DFT results

According to r²SCAN and r²SCAN+rVV10, ordered Mg₀.₅Cd₀.₅Te in I4̄2d, no. 122 has a highest polar LO phonon frequency of 273 cm-1.